Computed values

Crystal  Symmetry  Method  Result
CuInSnSe4  Imma  r²SCAN+rVV10  average net Bader charge per Cu atom 0.48 e; average net Bader charge per In atom 1.24 e; average net Bader charge per Sn atom 1.35 e; average net Bader charge per Se atom -0.77 e
C<sub>16</sub>H<sub>12</sub>N<sub>2</sub>O<sub>4</sub>S  No. 2  r²SCAN + spin-orbit coupling  r2SCAN band gap with spin-orbit coupling 2.59 eV